Relaxed structures from a DFT study of interstitial Al in Ge4SeS3 (P-1)

They can include metastable forms and reference structures, such as a clean host or a free molecule. Learned potentials proposed many of the starting structures, and made any amorphous part.

A periodic cell (AlGe72S54Se18, charge +2, atomic moments summing to 0.6 μB), relaxed in r2SCAN+rVV10:
145
Lattice="6.8548 8.5378 -10.6638 6.9353 8.5062 10.6651 10.3842 -8.4173 -10.6642" pbc="T T T"
Ge 14.535 1.176 -17.395
Ge 14.326 -0.908 -14.632
Ge 16.508 1.842 -14.596
Ge 13.098 4.743 -14.605
Ge 18.874 4.756 -14.614
Se 13.25 2.234 -14.413
S 16.693 -0.555 -14.295
S 15.457 5.106 -14.305
S 21.24 5.088 -14.294
S 11.509 -3.424 -12.255
S 13.813 -0.593 -12.271
S 10.304 2.22 -12.279
S 12.58 5.05 -12.26
S 16.093 2.261 -12.229
S 18.367 5.073 -12.248
Ge 11.432 -0.999 -12.026
Ge 10.191 4.641 -11.978
Ge 13.726 1.82 -11.915
Ge 15.983 4.678 -11.946
Ge 12.529 7.466 -11.872
Ge 18.308 7.485 -11.889
Ge 10.478 -7.347 -9.434
Ge 12.811 -4.525 -9.362
Ge 9.445 -1.655 -9.413
Ge 15.065 -1.647 -9.403
Ge 11.632 1.147 -9.373
Ge 8.176 3.926 -9.416
Ge 13.898 4.008 -9.444
Ge 19.644 4.063 -9.416
Ge 10.471 6.774 -9.368
Ge 16.227 6.828 -9.389
Ge 21.967 6.871 -9.398
Ge 17.36 1.187 -9.316
S 10.421 -4.929 -9.079
S 12.686 -2.104 -9.076
S 9.217 0.728 -9.056
S 14.978 0.77 -9.058
S 11.519 3.561 -9.105
S 17.278 3.612 -9.087
S 8.076 6.333 -9.073
S 13.844 6.422 -9.083
S 19.594 6.483 -9.077
S 10.352 9.197 -9.084
S 16.119 9.253 -9.124
S 21.89 9.289 -9.106
S 7.554 -4.954 -7.037
S 12.113 0.712 -7.015
S 5.2 6.361 -7.026
S 10.982 6.358 -7.013
S 16.759 6.417 -7.02
Se 18.967 9.335 -6.971
Se 9.784 -2.092 -6.948
Se 15.47 -2.045 -6.891
S 17.772 0.803 -6.908
Se 8.621 3.557 -6.93
Se 14.372 3.607 -6.945
Se 20.088 3.751 -6.878
Se 7.434 9.204 -6.948
Se 13.217 9.264 -6.95
S 6.335 0.724 -6.832
Ge 15.727 9.648 -6.756
Ge 9.935 -4.621 -6.725
Ge 12.303 -1.695 -6.706
Ge 8.804 1.058 -6.686
Ge 14.487 1.08 -6.689
Ge 11.143 3.959 -6.735
Ge 16.885 4.01 -6.718
Ge 7.574 6.687 -6.713
Ge 13.351 6.741 -6.719
Ge 19.122 6.808 -6.704
Ge 9.945 9.595 -6.723
Ge 5.28 4.004 -6.618
Ge 6.443 -1.671 -6.443
Ge 15.641 7.502 -4.211
Ge 13.139 4.494 -4.133
Ge 10.835 1.853 -3.969
Ge 16.578 1.892 -3.964
Ge 18.843 4.692 -3.955
Ge 17.695 10.326 -3.983
Ge 14.234 13.231 -3.953
Ge 8.454 -1.035 -3.902
Ge 14.237 -1.045 -3.924
Ge 5.035 1.88 -3.918
Ge 7.271 4.629 -3.924
Ge 9.588 7.526 -3.934
Ge 11.864 10.376 -3.921
Se 9.787 5.012 -3.753
Se 15.64 4.97 -3.811
S 11.996 7.931 -3.777
S 17.959 7.91 -3.751
Se 14.38 10.701 -3.769
Se 5.165 -0.653 -3.698
Se 10.953 -0.656 -3.716
S 13.227 2.133 -3.708
S 18.953 2.277 -3.657
Se 4.041 4.985 -3.724
Se 8.627 10.654 -3.729
S 16.604 13.594 -3.656
S 7.41 2.225 -3.641
Al 12.99 7.176 -1.926
S 15.131 7.85 -1.83
S 12.709 4.944 -1.724
S 8.04 -0.616 -1.56
S 13.824 -0.623 -1.553
S 4.548 2.175 -1.566
S 10.334 2.224 -1.61
S 16.109 2.221 -1.602
S 6.892 5.032 -1.553
S 9.204 7.847 -1.558
S 13.75 13.496 -1.577
S 2.269 -0.655 -1.537
S 11.474 10.661 -1.539
Ge 2.159 1.773 -1.282
Ge 7.942 1.815 -1.288
Ge 13.731 1.798 -1.329
Ge 10.289 4.634 -1.289
Ge 16.066 4.649 -1.292
Ge 6.798 7.452 -1.265
Ge 9.092 10.268 -1.253
Ge 14.886 10.265 -1.321
Ge 11.369 13.095 -1.272
Ge 4.508 4.601 -1.223
Ge 13.688 15.919 -1.206
Ge 12.536 7.602 0.438
Ge 5.867 1.115 1.238
Ge 11.623 1.157 1.197
Ge 13.965 3.851 1.281
Ge 8.166 3.983 1.304
Ge 10.319 6.978 1.488
S 5.804 3.538 1.607
S 11.595 3.604 1.576
S 7.935 6.401 1.649
S 12.672 12.007 1.608
S 13.972 6.37 1.742
Ge 12.506 9.704 1.711
S 10.193 9.363 1.841
S 8.737 3.521 3.645
S 2.937 3.465 3.659
Se 10.911 6.432 3.825
Ge 5.294 3.847 3.975
Ge 11.088 3.855 3.952
Ge 7.569 6.798 4.034
Ge 9.689 9.675 4.257
Ge 9.58 7.463 6.771
Se 6.353 7.777 6.966

A periodic cell (AlGe72S54Se18, charge +3), relaxed in r2SCAN+rVV10:
145
Lattice="6.8548 8.5378 -10.6638 6.9353 8.5062 10.6651 10.3842 -8.4173 -10.6642" pbc="T T T"
Al 16.156 2.196 -18.596
Se 17.728 0.904 -17.34
Ge 14.223 1.25 -16.36
Ge 16.604 1.769 -14.556
Ge 12.976 4.809 -14.647
Ge 14.297 -0.965 -14.499
Ge 18.919 4.765 -14.516
Se 13.15 2.265 -14.279
S 21.265 5.138 -14.303
S 15.392 5.165 -14.31
S 16.659 -0.61 -14.241
S 11.5 -3.418 -12.274
S 12.602 5.055 -12.286
S 13.784 -0.64 -12.166
S 10.329 2.229 -12.243
S 16.156 2.218 -12.189
S 18.395 5.1 -12.179
Ge 10.204 4.656 -11.989
Ge 11.37 -0.993 -11.936
Ge 12.532 7.474 -11.92
Ge 18.293 7.527 -11.869
Ge 16.061 4.608 -11.811
Ge 13.836 1.734 -11.666
Ge 10.348 -7.216 -10.527
Ge 9.309 -1.726 -9.378
Ge 15.056 -1.681 -9.422
Ge 17.442 1.158 -9.369
Ge 8.117 4.048 -9.412
Ge 13.888 4.023 -9.376
Ge 19.701 4.074 -9.423
S 10.421 -4.987 -9.331
Ge 12.863 -4.549 -9.342
Ge 11.65 1.141 -9.333
Ge 10.406 6.844 -9.349
Ge 16.24 6.815 -9.335
Ge 22.059 6.834 -9.34
S 21.981 9.321 -9.317
S 12.675 -2.117 -9.067
S 9.282 0.713 -9.059
S 15.033 0.761 -9.111
S 11.524 3.571 -9.073
S 17.313 3.594 -9.114
S 13.84 6.427 -9.066
S 8.012 6.479 -9.072
S 19.645 6.496 -9.058
S 16.166 9.224 -9.066
S 10.258 9.263 -9.081
S 6.409 0.688 -6.999
S 12.181 0.724 -6.991
S 5.17 6.402 -6.979
S 10.946 6.41 -7.004
S 16.761 6.383 -6.995
Se 15.548 -2.024 -6.934
Se 8.605 3.612 -6.934
Se 14.389 3.611 -6.921
Se 20.148 3.661 -6.934
Se 13.177 9.272 -6.925
S 7.774 -5.095 -6.825
Se 9.776 -2.008 -6.842
Ge 6.512 -1.721 -6.754
Ge 16.902 3.988 -6.751
Se 18.914 9.302 -6.832
Ge 12.3 -1.686 -6.703
Ge 8.776 1.069 -6.686
Ge 14.538 1.086 -6.738
Ge 5.332 3.978 -6.706
Ge 11.101 4.014 -6.714
Ge 7.518 6.751 -6.7
Ge 13.314 6.755 -6.703
Ge 19.128 6.771 -6.692
Ge 15.707 9.637 -6.699
Ge 9.894 9.685 -6.71
Ge 9.737 -4.241 -5.6
Ge 16.709 1.835 -4.154
Ge 14.233 -1.001 -3.981
Ge 8.468 -0.896 -3.962
Ge 5.124 1.837 -4.022
Ge 10.821 1.901 -3.959
Ge 18.84 4.69 -3.995
Ge 15.409 7.564 -3.962
Ge 14.283 13.158 -4.023
Ge 7.324 4.611 -3.937
Ge 13.083 4.627 -3.937
Ge 9.655 7.539 -3.923
Ge 11.896 10.279 -3.933
Ge 17.557 10.302 -3.946
Se 5.244 -0.694 -3.769
S 19.03 2.259 -3.755
Se 10.977 -0.628 -3.7
S 7.473 2.204 -3.654
S 13.214 2.244 -3.673
Se 4.032 4.957 -3.719
Se 9.827 5.016 -3.69
Se 15.571 5.021 -3.75
Se 14.402 10.654 -3.715
S 16.656 13.535 -3.705
S 12.031 7.877 -3.619
S 17.787 7.919 -3.634
Se 8.678 10.662 -3.643
S 2.335 -0.693 -1.667
S 16.077 2.268 -1.726
S 8.064 -0.644 -1.59
S 13.826 -0.595 -1.597
S 4.614 2.132 -1.629
S 10.342 2.195 -1.576
S 6.89 4.988 -1.559
S 14.941 7.874 -1.577
S 11.51 10.709 -1.555
S 13.814 13.492 -1.627
S 12.623 5.072 -1.485
S 9.181 7.846 -1.544
Ge 2.263 1.721 -1.439
Ge 13.77 15.871 -1.366
Ge 7.952 1.773 -1.277
Ge 13.658 1.785 -1.339
Ge 16.086 4.723 -1.289
Ge 12.554 7.568 -1.251
Ge 11.42 13.119 -1.265
Ge 4.529 4.546 -1.216
Ge 10.188 4.591 -1.192
Ge 6.81 7.404 -1.205
Ge 14.899 10.297 -1.209
Ge 9.145 10.255 -1.141
Ge 13.696 4.206 0.688
Ge 10.458 6.813 1.234
Ge 5.804 1.13 1.261
Ge 11.705 1.158 1.294
Ge 8.187 3.924 1.315
Ge 12.811 9.642 1.303
S 11.504 3.573 1.532
S 13.844 6.483 1.526
S 5.785 3.54 1.614
S 8.086 6.353 1.578
S 10.422 9.229 1.587
S 12.688 12.074 1.594
S 2.881 3.527 3.691
S 8.739 3.509 3.674
Se 10.934 6.428 3.721
S 7.558 9.172 3.66
Ge 11.11 3.904 3.924
Ge 7.683 6.757 3.94
Ge 5.278 3.87 3.981
Ge 9.934 9.549 3.955
Ge 9.678 7.396 6.62
Se 6.387 7.756 6.856

A periodic cell (AlGe72S54Se18, charge +1), relaxed in r2SCAN+rVV10:
145
Lattice="6.8548 8.5378 -10.6638 6.9353 8.5062 10.6651 10.3842 -8.4173 -10.6642" pbc="T T T"
Ge 14.503 1.157 -17.375
Ge 14.303 -0.922 -14.643
Ge 16.497 1.832 -14.616
Ge 13.068 4.739 -14.6
Ge 18.845 4.751 -14.609
Se 13.239 2.222 -14.407
S 16.681 -0.567 -14.319
S 15.43 5.108 -14.304
S 21.212 5.08 -14.279
S 11.5 -3.441 -12.267
S 13.816 -0.613 -12.276
S 10.317 2.199 -12.288
S 16.081 2.25 -12.247
S 12.563 5.045 -12.245
S 18.345 5.072 -12.236
Ge 11.433 -1.012 -12.029
Ge 10.178 4.619 -11.982
Ge 13.72 1.794 -11.909
Ge 15.962 4.666 -11.948
Ge 12.498 7.463 -11.871
Ge 18.285 7.485 -11.883
Ge 10.445 -7.358 -9.428
Ge 12.747 -4.514 -9.352
Ge 9.486 -1.712 -9.38
Ge 11.642 1.111 -9.361
Ge 8.176 3.893 -9.416
Ge 13.887 3.99 -9.447
Ge 19.632 4.028 -9.415
Ge 10.459 6.747 -9.367
Ge 16.211 6.835 -9.391
Ge 21.956 6.846 -9.395
Ge 15.151 -1.734 -9.341
Ge 17.379 1.146 -9.31
S 10.358 -4.954 -9.071
S 12.609 -2.132 -9.056
S 9.236 0.685 -9.069
S 15.009 0.705 -9.074
S 11.512 3.533 -9.097
S 17.267 3.592 -9.089
S 8.068 6.301 -9.082
S 13.83 6.406 -9.094
S 19.584 6.453 -9.086
S 10.316 9.164 -9.077
S 16.086 9.263 -9.117
S 21.86 9.262 -9.087
S 7.504 -4.974 -7.017
S 12.13 0.685 -7.005
Se 14.372 3.577 -6.96
S 5.191 6.334 -7.021
S 10.983 6.339 -7.01
S 16.744 6.408 -7.026
Se 18.942 9.306 -6.968
Se 9.732 -2.117 -6.892
S 17.758 0.798 -6.911
Se 8.626 3.53 -6.93
Se 20.095 3.694 -6.888
Se 7.408 9.17 -6.944
Se 13.189 9.249 -6.946
Se 15.342 -2.059 -6.795
S 6.336 0.697 -6.831
Ge 15.682 9.717 -6.758
Ge 9.888 -4.641 -6.705
Ge 12.272 -1.741 -6.716
Ge 8.802 1.024 -6.701
Ge 14.506 1.038 -6.711
Ge 11.143 3.94 -6.728
Ge 16.879 3.994 -6.728
Ge 7.567 6.655 -6.718
Ge 13.355 6.723 -6.725
Ge 19.111 6.779 -6.713
Ge 9.908 9.569 -6.715
Ge 5.278 3.972 -6.618
Ge 6.451 -1.714 -6.463
Ge 15.656 7.498 -4.233
Ge 13.132 4.491 -4.125
Ge 10.812 1.846 -3.969
Ge 16.566 1.88 -3.963
Ge 18.829 4.664 -3.969
Ge 17.694 10.302 -3.998
Ge 14.214 13.216 -3.96
Ge 14.217 -1.051 -3.924
Ge 8.426 -1.03 -3.902
Ge 5.014 1.86 -3.914
Ge 7.263 4.607 -3.938
Ge 9.59 7.514 -3.93
Ge 11.867 10.343 -3.93
Se 9.777 4.998 -3.756
Se 15.636 4.962 -3.826
S 12.003 7.905 -3.75
S 17.978 7.885 -3.764
Se 14.373 10.687 -3.766
Se 5.15 -0.671 -3.696
Se 10.931 -0.666 -3.713
S 13.208 2.122 -3.707
S 18.943 2.255 -3.659
Se 4.023 4.965 -3.736
Se 8.61 10.642 -3.731
S 16.588 13.567 -3.662
S 7.393 2.209 -3.64
Al 13.028 7.188 -1.884
S 15.181 7.832 -1.857
S 12.718 4.941 -1.733
S 8.019 -0.622 -1.551
S 13.807 -0.63 -1.553
S 4.527 2.168 -1.56
S 10.323 2.214 -1.602
S 16.09 2.213 -1.595
S 6.863 5.025 -1.571
S 9.182 7.837 -1.554
S 11.47 10.651 -1.554
S 13.743 13.483 -1.572
S 2.256 -0.68 -1.549
Ge 2.139 1.749 -1.285
Ge 7.927 1.812 -1.279
Ge 13.708 1.795 -1.324
Ge 10.289 4.628 -1.282
Ge 16.051 4.643 -1.299
Ge 6.777 7.447 -1.288
Ge 14.903 10.222 -1.319
Ge 11.363 13.078 -1.264
Ge 4.473 4.596 -1.231
Ge 9.086 10.258 -1.25
Ge 13.678 15.903 -1.205
Ge 12.544 7.576 0.462
Ge 5.824 1.111 1.242
Ge 11.594 1.157 1.202
Ge 13.936 3.839 1.297
Ge 8.008 4.12 1.281
Ge 10.322 6.867 1.354
S 5.687 3.507 1.614
S 11.556 3.591 1.572
S 7.529 6.45 1.626
S 12.681 11.975 1.625
S 14.009 6.347 1.75
Ge 12.495 9.663 1.705
S 10.191 9.308 1.766
S 8.66 3.586 3.619
S 2.862 3.43 3.676
Se 10.929 6.431 3.777
Ge 5.21 3.824 3.998
Ge 11.021 3.893 3.952
Ge 7.481 6.767 3.975
Ge 9.704 9.593 4.171
Ge 9.57 7.435 6.749
Se 6.334 7.768 6.974

A periodic cell (AlGe72S54Se18, charge +2, atomic moments summing to 0.6 μB), relaxed in r2SCAN+rVV10:
145
Lattice="6.8548 8.5378 -10.6638 6.9353 8.5062 10.6651 10.3842 -8.4173 -10.6642" pbc="T T T"
Se 17.726 0.819 -17.689
Ge 14.524 1.172 -17.371
Ge 14.294 -0.931 -14.635
Ge 16.403 1.817 -14.611
Ge 13.079 4.74 -14.623
Ge 18.837 4.919 -14.6
Se 13.24 2.212 -14.394
S 16.685 -0.557 -14.325
S 15.453 5.094 -14.323
S 21.224 5.113 -14.325
Se 18.905 2.362 -14.128
S 13.815 -0.599 -12.263
S 16.085 2.271 -12.254
S 12.585 5.051 -12.254
S 11.511 -3.413 -12.229
S 10.359 2.231 -12.224
S 18.349 5.096 -12.241
Ge 10.206 4.657 -11.953
Ge 15.95 4.699 -11.966
Ge 11.423 -0.986 -11.944
Ge 13.718 1.809 -11.899
Ge 12.536 7.465 -11.893
Ge 18.313 7.508 -11.879
Ge 10.346 -7.282 -9.551
Ge 12.719 -4.333 -9.572
Ge 9.349 -1.68 -9.4
Ge 15.093 -1.609 -9.435
Ge 8.158 3.944 -9.387
Ge 13.909 4.011 -9.394
Ge 19.693 4.023 -9.364
Ge 21.999 6.835 -9.352
Ge 11.651 1.182 -9.349
Ge 17.425 1.176 -9.31
Ge 10.495 6.708 -9.313
Ge 16.236 6.823 -9.326
S 10.417 9.177 -9.166
S 10.35 -4.858 -9.123
S 12.687 -1.951 -9.132
S 9.268 0.746 -9.053
S 15.049 0.79 -9.057
S 17.322 3.588 -9.052
S 8.104 6.362 -9.075
S 21.809 9.257 -9.092
S 11.529 3.605 -9.047
S 13.849 6.422 -9.044
S 19.625 6.425 -9.047
S 16.094 9.236 -9.033
Al 9.589 9.982 -7.265
S 13.283 -4.742 -7.185
S 7.556 -4.96 -6.981
S 12.164 0.761 -6.989
S 5.251 6.332 -7.003
S 16.767 6.395 -6.971
Se 9.804 -2.058 -6.915
S 6.413 0.675 -6.95
Se 8.631 3.583 -6.899
Se 14.4 3.619 -6.906
S 10.989 6.396 -6.947
Se 13.168 9.257 -6.878
Se 18.96 9.28 -6.899
Ge 9.936 -4.593 -6.726
Ge 6.549 -1.729 -6.673
Ge 12.31 -1.636 -6.737
Ge 8.791 1.049 -6.67
Ge 14.535 1.1 -6.677
Ge 5.387 3.927 -6.692
Ge 11.138 3.981 -6.671
Ge 16.906 3.996 -6.684
Ge 7.619 6.694 -6.721
Ge 13.372 6.73 -6.682
Ge 19.133 6.756 -6.669
Ge 15.692 9.645 -6.663
Ge 10.076 9.604 -4.894
Ge 16.606 1.908 -3.954
Ge 8.469 -1.039 -3.938
Ge 14.25 -0.999 -3.945
Ge 5.058 1.853 -3.947
Ge 10.841 1.877 -3.918
Ge 7.329 4.596 -3.929
Ge 13.093 4.61 -3.885
Ge 18.85 4.679 -3.945
Ge 15.472 7.528 -3.914
Ge 17.677 10.3 -3.937
Ge 14.209 13.241 -3.937
Se 5.195 -0.676 -3.705
Se 10.979 -0.671 -3.712
S 18.974 2.276 -3.662
Se 9.882 4.842 -3.691
Se 4.045 4.97 -3.727
Se 15.604 5.005 -3.706
Ge 9.876 7.391 -3.7
Se 14.432 10.665 -3.691
S 7.433 2.205 -3.635
S 13.216 2.206 -3.639
S 17.843 7.907 -3.647
Ge 12.088 10.016 -3.558
S 16.578 13.567 -3.643
S 12.23 7.689 -3.399
S 2.283 -0.649 -1.573
S 8.059 -0.642 -1.569
S 13.846 -0.639 -1.571
S 4.562 2.171 -1.582
S 16.112 2.215 -1.568
S 6.905 5.028 -1.568
S 13.732 13.545 -1.573
S 10.356 2.113 -1.532
S 12.744 4.896 -1.472
S 9.213 7.816 -1.486
S 15.081 7.827 -1.498
S 11.534 10.669 -1.427
Ge 2.173 1.775 -1.311
Ge 7.951 1.769 -1.275
Ge 13.725 1.787 -1.274
Ge 6.757 7.43 -1.29
Ge 11.361 13.187 -1.299
Ge 10.341 4.507 -1.156
Ge 4.519 4.58 -1.245
Ge 16.064 4.639 -1.214
Ge 13.702 15.973 -1.238
Ge 14.971 10.238 -1.123
Ge 12.759 7.277 -0.979
Ge 9.202 10.169 -0.904
Ge 5.965 1.111 1.283
Ge 11.616 1.132 1.276
Ge 8.237 3.92 1.334
Ge 13.979 3.918 1.326
Ge 10.512 6.744 1.302
Ge 12.861 9.584 1.37
S 5.849 3.521 1.586
S 11.578 3.546 1.633
S 8.132 6.345 1.599
S 13.904 6.355 1.605
S 10.454 9.178 1.613
S 12.719 12.004 1.611
S 8.712 3.511 3.7
Se 5.197 6.382 3.717
S 7.569 9.156 3.687
Se 10.978 6.391 3.78
Se 9.806 12.042 3.76
Ge 5.299 3.863 3.92
Ge 11.092 3.857 4.005
Ge 7.707 6.745 3.96
Ge 9.934 9.517 3.997
Ge 9.618 7.446 6.729
Se 6.372 7.793 6.936

A periodic cell (AlGe72S54Se18, charge +3), relaxed in r2SCAN+rVV10:
145
Lattice="6.8548 8.5378 -10.6638 6.9353 8.5062 10.6651 10.3842 -8.4173 -10.6642" pbc="T T T"
Ge 14.544 1.214 -17.39
Ge 16.381 1.942 -14.66
Ge 13.153 4.699 -14.731
Ge 14.12 -0.959 -14.644
Ge 18.864 4.891 -14.623
S 16.546 -0.518 -14.364
Se 13.257 2.171 -14.436
S 15.514 5.071 -14.366
Se 18.921 2.319 -14.337
S 21.232 5.152 -14.302
S 12.642 5.011 -12.365
S 13.791 -0.605 -12.277
S 10.36 2.172 -12.273
S 16.095 2.244 -12.29
S 18.375 5.072 -12.256
S 11.504 -3.44 -12.216
Ge 10.271 4.562 -12.126
Ge 12.641 7.425 -12.06
Ge 15.982 4.675 -11.983
Ge 11.407 -1.015 -11.939
Ge 13.713 1.818 -11.928
Ge 18.328 7.484 -11.879
Ge 10.306 6.915 -10.6
Ge 10.318 -7.206 -9.77
Ge 9.312 -1.65 -9.427
Ge 15.095 -1.649 -9.411
Ge 11.619 1.209 -9.356
Ge 8.197 3.902 -9.411
Ge 13.851 4.048 -9.39
Ge 19.691 4.014 -9.388
Ge 12.831 -4.568 -9.286
Ge 17.393 1.178 -9.346
S 8.204 6.363 -9.345
Ge 16.159 6.831 -9.348
Ge 22.071 6.854 -9.266
S 10.388 9.097 -9.343
S 10.417 -4.888 -9.087
S 12.739 -2.126 -9.085
S 9.242 0.769 -9.061
S 15.015 0.775 -9.073
S 11.471 3.645 -9.085
S 17.305 3.589 -9.094
S 19.665 6.424 -9.05
S 16.095 9.247 -9.06
S 21.858 9.282 -9.083
S 13.747 6.463 -9.044
Al 9.383 7.663 -7.92
S 7.533 -4.928 -7.013
S 6.365 0.713 -7.019
S 12.148 0.748 -7.008
S 16.733 6.397 -7.014
Se 7.645 9.049 -6.979
Se 9.808 -2.081 -6.927
Se 14.367 3.632 -6.925
Se 8.576 3.657 -6.905
S 5.121 6.326 -6.854
Se 13.133 9.295 -6.928
Se 18.995 9.274 -6.941
Ge 9.908 -4.605 -6.725
Ge 6.544 -1.697 -6.741
Ge 12.317 -1.661 -6.718
Ge 8.723 1.102 -6.692
Ge 14.513 1.109 -6.71
Ge 5.362 3.908 -6.707
Ge 11.063 4 -6.703
Ge 16.878 3.996 -6.731
S 10.874 6.457 -6.731
Ge 19.112 6.745 -6.697
Ge 13.302 6.803 -6.675
Ge 15.661 9.669 -6.695
Ge 9.809 9.985 -5.773
Ge 7.168 6.827 -5.688
Ge 8.54 -1.056 -4.016
Ge 5.055 1.855 -4.007
Ge 10.882 1.868 -3.961
Ge 15.453 7.512 -3.958
Ge 17.679 10.258 -3.996
Ge 14.241 13.2 -4.017
Ge 14.236 -0.975 -3.938
Ge 16.609 1.905 -3.913
Ge 13.071 4.634 -3.903
Ge 18.813 4.678 -3.935
Ge 9.724 7.471 -3.903
Se 5.256 -0.692 -3.832
Ge 7.304 4.573 -3.847
Ge 11.933 10.277 -3.841
S 16.652 13.51 -3.772
Se 11.03 -0.651 -3.723
S 7.429 2.197 -3.663
S 18.974 2.264 -3.681
Se 4.008 4.96 -3.698
Se 9.798 4.971 -3.657
Se 15.581 4.999 -3.695
S 17.82 7.873 -3.653
Se 14.402 10.677 -3.726
S 13.237 2.236 -3.612
S 12.063 7.889 -3.595
S 2.226 -0.629 -1.756
S 8.125 -0.66 -1.628
S 13.854 -0.604 -1.553
S 4.569 2.163 -1.63
S 10.35 2.173 -1.589
S 9.187 7.819 -1.561
S 14.969 7.863 -1.583
S 13.757 13.517 -1.64
S 16.128 2.217 -1.488
S 6.874 5.015 -1.521
S 12.665 5.042 -1.533
S 11.493 10.71 -1.522
Ge 2.2 1.84 -1.355
Ge 7.979 1.761 -1.291
Ge 11.363 13.149 -1.285
Ge 13.624 15.902 -1.305
Ge 13.694 1.8 -1.244
Ge 4.487 4.584 -1.211
Ge 10.305 4.581 -1.156
Ge 16.069 4.676 -1.188
Ge 6.825 7.407 -1.212
Ge 12.591 7.455 -1.221
Ge 14.914 10.266 -1.217
Ge 9.171 10.205 -1.09
Ge 5.941 1.062 1.245
Ge 11.623 1.137 1.241
Ge 10.482 6.781 1.224
Ge 8.176 3.912 1.308
Ge 13.955 3.98 1.288
Ge 12.811 9.651 1.294
S 8.104 6.352 1.539
S 5.785 3.503 1.605
S 11.57 3.556 1.588
S 13.876 6.405 1.562
S 10.411 9.211 1.556
S 12.718 12.078 1.583
S 7.542 9.169 3.646
S 8.7 3.533 3.663
Se 5.207 6.386 3.723
Se 10.966 6.393 3.713
Se 9.787 12.03 3.747
S 2.95 3.594 3.804
Ge 7.702 6.765 3.895
Ge 9.91 9.52 3.921
Ge 5.349 3.87 3.973
Ge 11.082 3.864 3.954
Ge 9.73 7.34 6.471
Se 6.378 7.805 6.903

A periodic cell (AlGe32S24Se8, charge +3), relaxed in r2SCAN+rVV10 with forces of up to 0.11 eV/Å left:
65
Lattice="2.3529 -11.3034 -0.0003 -11.5463 -0.0593 -0.0006 -3.515 2.8268 -10.6645" pbc="T T T"
Ge -4.937 -4.569 -10.215
Ge -13.907 -1.433 -10.144
Ge -6.876 -7.456 -9.43
Ge -1.142 -7.386 -9.444
Ge -10.295 -4.608 -9.367
Ge -8.058 -1.716 -9.431
S -12.791 -4.977 -9.32
Ge -11.478 1.023 -9.337
Ge -5.765 1.058 -9.342
S -7.071 -5.028 -9.219
S -9.227 -7.881 -9.079
S -3.482 -7.809 -9.098
S -10.42 -2.211 -9.103
S -13.906 0.735 -9.127
S -8.155 0.695 -9.078
S -4.436 -2.387 -9.033
Al -2.795 -3.733 -8.193
S -9.773 -5.023 -7.003
S -10.989 0.578 -6.985
S -5.239 0.712 -6.971
Se -6.333 -7.734 -6.935
Se -0.61 -7.686 -6.906
Se -7.593 -2.108 -6.944
Ge -7.374 -4.641 -6.783
Ge -3.779 -7.51 -6.707
Ge -9.601 -7.436 -6.718
S -3.839 -5.024 -6.689
Se -1.707 -2.196 -6.727
Ge -10.697 -1.834 -6.712
Ge -8.628 1.033 -6.686
Ge -2.847 1.04 -6.704
Ge -5.209 -1.598 -6.339
Ge -1.819 -4.434 -5.436
Ge -9.865 -9.584 -4.062
Ge -1.707 -6.915 -4.07
Ge -7.642 -6.812 -4.055
Ge -4.12 -9.514 -4.031
Ge -8.876 -1.144 -3.978
Ge -10.919 -3.998 -3.947
Ge -5.428 -3.899 -3.921
Ge -3.082 -1.02 -3.91
Se -6.351 -0.737 -3.763
S -1.678 -9.283 -3.73
S -7.503 -9.206 -3.736
Se -10.833 -6.489 -3.702
Se -5.145 -6.386 -3.723
S -8.6 -3.566 -3.656
Se -12.122 -0.813 -3.721
S -3.004 -3.475 -3.529
S -4.598 -9.193 -1.658
S 1.207 -9.226 -1.65
S -7.991 -6.392 -1.639
S -2.318 -6.325 -1.56
S -9.243 -0.697 -1.618
S -5.75 -3.537 -1.548
S -0.02 -3.463 -1.519
S -3.46 -0.7 -1.532
Ge -6.988 -9.578 -1.366
Ge -1.168 -9.606 -1.387
Ge -8.111 -3.997 -1.314
Ge -10.301 -6.906 -1.189
Ge -4.763 -6.812 -1.237
Ge -2.406 -3.908 -1.154
Ge -5.851 -1.109 -1.189
Ge -11.61 -1.003 -1.232
